DFT results

Q: What does transition-state theory with Eckart tunneling on ωB97M-V//ωB97X-D3(BJ) give for the silyl-transfer reaction ZnCl₂ + SiHCl₃ → Zn(SiCl₃)Cl + HCl in the gas phase (remark: not checked against measurements)?
A: The log10 k_HPL at 100 °C (k in cm³/molecule/s) is -38.6, the log10 k_HPL at 200 °C (k in cm³/molecule/s) is -33.1, the log10 k_HPL at 300 °C (k in cm³/molecule/s) is -29.5 and the log10 k_HPL at 400 °C (k in cm³/molecule/s) is -27.0.

Q: What does r2SCAN+rVV10 give for an amorphous HfO₂ surface with an initial OH density of 6.7 nm⁻², after uptake of 3.3 HF nm⁻² (1.20 nm² surface cell) (remark: a rebuilt layer, which a real surface needn't reach; one patch of a glass that a learned potential made)?
A: The initial mean Bader charge of surface O later bonded to 1 added H is -1.30 e, the ⟨q_Bader⟩ after modification, surface O coordinated by 1 added H is -1.25 e, the mean interatomic distance, prior to modification, along the O–Hf back bonds that stay intact, for surface O binding 1 added H is 2.094 Å and the post-modification average O–Hf back-bond distance (unbroken bonds) at surface O sites with 1 added H is 2.180 Å.